DFT results

[PBEsol ΔSCF on r2SCAN+rVV10 geometries] clean bixbyite In2O3(111) surface, surface In atom (bonded to 5 O, and to Cl of the adsorbate; 1.0 Å below the adsorbate-free surface's top heavy atom; one of 2 alike) beside reacted TaCl5 (split into Cl4Ta (on In and O) and Cl (on In)), adsorbed at a surface density of 0.56 × 10¹⁴ per cm² (remark: its lab check passed, but had no case like this; other products may be lower): XPS chemical shift of In 3d5/2 from the substrate component = 0.09 eV